formula; system; functional; remark; (+3/+2) charge transition level above the VBM of amorphous InGaZnO4 [eV]
V_O + 2 N (replacing 2 O beside the vacancy) near the a-InGaZnO4/a-SiO2 interface (model no. 2); 1.2 Å from interface 1 on the amorphous InGaZnO4 side; HSE06; "one site in one model; a metastable level; includes a wider rearrangement of the stack; this method missed its lab check"; 1.00